Computed values

Ni(acac)2-based thermal ALD of nickel on nickel (111) with O3 as the reactant gas (doses: 10 Pa for 2 s then 100 Pa for 10 s, with 5 s purges, acac: acetylacetonate) was studied in a mean-field microkinetic model on rev-vdW-DF2 (worse than guessing on published processes) (remark: this model missed its lab check; the growth of metal is probably false, as such processes give oxides; may miss an oxide, with no Hubbard U; the model has no sink for the precursor's carbon, so any that stays limits growth; no sign that the precursor is stable; saturation is unsure, as dense layers rebuild the surface; rests on which adsorbates are assumed to crowd each other; the precursor may go on decomposing, so the real window may end far lower; the film may be impure), where its highest temperature of the ALD window, scanned from 50 to 400 °C equals 400 °C.